Simulation summary

Calculations on UCoSi2 (Cmcm) with DFT-r2SCAN yield a U spin moment magnitude (with SOC) of 1.87 Bohr magnetons.
Calculations on trigonal AgCrNpO6 (P-31c) with r²SCAN+U yield an Ag spin moment magnitude (with SOC) of 0.40 Bohr magnetons, a Cr spin moment magnitude (with SOC) of 1.76 Bohr magnetons, a Np spin moment magnitude (with SOC) of 1.05 Bohr magnetons, an O spin moment magnitude (with SOC) of 0.18 Bohr magnetons and a total spin moment (SOC included) of 1.96 μB per formula unit.
With DFT-r2SCAN, we obtain for monoclinic CsHgF6 (C2/m) a Hg spin moment magnitude (with SOC) of 0.24 Bohr magnetons.
With DFT-r2SCAN, we obtain for cubic IrSi64 (P-43m) an Ir spin moment magnitude (with SOC) of 0.27 Bohr magnetons and a total spin moment (SOC included) of 0.85 μB per formula unit.
Calculations on trigonal LiAc3Co2O9 (P-3m1) with r²SCAN+U yield a Co spin moment magnitude (with SOC) of 1.03 Bohr magnetons.
Calculations on Ba6PtIn2O (Fm-3m) with DFT-r2SCAN yield an In spin moment magnitude (with SOC) of 0.32 Bohr magnetons and a total spin moment (SOC included) of 1.49 μB per formula unit.
With r²SCAN+U, we obtain for Sr4MnRe2O12 (R-3m) a Mn spin moment magnitude (with SOC) of 4.06 Bohr magnetons.
Calculations on monoclinic Cu2AuF8 (C2/m) with r²SCAN+rVV10 yield a Cu spin moment magnitude (with SOC) of 0.41 Bohr magnetons and a total spin moment (SOC included) of 1.01 μB per formula unit.
Calculations on FeRhIr3 (P-1) with DFT-r2SCAN yield a Fe spin moment magnitude (with SOC) of 3.21 Bohr magnetons.
With DFT-r2SCAN, we obtain for hexagonal NbMnIr6 (P-6m2) a Mn spin moment magnitude (with SOC) of 3.50 Bohr magnetons.
Calculations on tetragonal Fe2WSi (P4/mmm) with DFT-r2SCAN yield a Fe spin moment magnitude (with SOC) of 2.06 Bohr magnetons.
With DFT-r2SCAN, we obtain for tetragonal HfRu2Zn (P4/mmm) a Ru spin moment magnitude (with SOC) of 0.32 Bohr magnetons and a total spin moment (SOC included) of 0.58 μB per formula unit.
With DFT-r2SCAN, we obtain for trigonal Hf2ZrTaFe8 (P3m1) a Hf spin moment magnitude (with SOC) of 0.55 Bohr magnetons, a Zr spin moment magnitude (with SOC) of 0.56 Bohr magnetons, a Ta spin moment magnitude (with SOC) of 0.70 Bohr magnetons, a Fe spin moment magnitude (with SOC) of 2.52 Bohr magnetons and a total spin moment (SOC included) of 15.21 μB per formula unit.
Calculations on MnRhSn (P63/mmc) with DFT-r2SCAN yield a Mn spin moment magnitude (with SOC) of 4.05 Bohr magnetons, a Rh spin moment magnitude (with SOC) of 0.22 Bohr magnetons and a total spin moment (SOC included) of 4.20 μB per formula unit.
Calculations on monoclinic NiTeO4 (P2/m) with r²SCAN+U+rVV10 yield a Ni spin moment magnitude (with SOC) of 1.69 Bohr magnetons.
With DFT-r2SCAN, we obtain for tetragonal CeIrPtSi2 (P4/nmm) a Ce spin moment magnitude (with SOC) of 0.77 Bohr magnetons.